DFT results

Formula & Space group & Theory & Remark & ΔH$_{f}$ [eV atom⁻¹] & measured \\
\hline
TaTiN$_{2}$ & Pmmn, #59 & WC & doubtful: it includes the strain energy of another functional's geometry & -1.79 & - \\
WC-type VN & P-6m2 & PBEsol & - & -1.38 & VN (Fm-3m): formation enthalpy -217.2 kJ/mol (298 K) \\